compound & space group & theory & E$_{form}$ [eV per atom] \\
\hline
MgLu2Zn & P4/mmm & PBEsol & -0.17 \\
IrPtGeSi & Pmn2$_{1}$ & PET-OMat-S (machine-learned potential) & -0.56 \\